Simulation summary

| formula | case | theory | result |
|---|---|---|---|
| (Be, Ti) co-doped layered hexagonal AlN with 16.7% Be and 16.7% Ti on the cation sites, layers held flat | zero external stress, random alloy modelled by one Al<sub>32</sub>Be<sub>8</sub>Ti<sub>8</sub>N<sub>48</sub> SQS | r2SCAN+rVV10 | effective coordination number of Al 4.5; mean bond length of Al 1.933 Å; effective coordination number of Be 3.6; mean bond length of Be 1.830 Å; effective coordination number of Ti 4.6; mean bond length of Ti 1.960 Å |
| zincblende AlN with 2.08% of the anion sites occupied by P | Al<sub>48</sub>PN<sub>47</sub> periodic cell, no epitaxial constraint, relaxed lattice | r2SCAN+rVV10 | effective coordination number of Al 4.0; mean bond length of Al 1.897 Å; effective coordination number of N 4.0; mean bond length of N 1.895 Å; effective coordination number of P 4.0; mean bond length of P 2.189 Å |
| layered hexagonal AlN (layers constrained to be planar) doped with 12.5% Mg on the cation sublattice and charge-compensated by 4.17% vacancies on the N sublattice | zero external stress, random alloy modelled by one Al<sub>42</sub>Mg<sub>6</sub>N<sub>46</sub> SQS | r2SCAN+rVV10 | effective coordination number of Al 4.6; mean bond length of Al 1.944 Å; effective coordination number of Mg 4.0; mean bond length of Mg 2.029 Å; effective coordination number of N 4.6; mean bond length of N 1.952 Å |
| (In, La) co-doped layered hexagonal AlN with 4.17% In and 4.17% La on the cation sites, layers held flat | zero external stress, random alloy modelled by one Al<sub>44</sub>In<sub>2</sub>La<sub>2</sub>N<sub>48</sub> SQS | r2SCAN+rVV10 | effective coordination number of Al 4.4; mean bond length of Al 1.948 Å; effective coordination number of In 4.8; mean bond length of In 2.158 Å; effective coordination number of La 4.9; mean bond length of La 2.300 Å |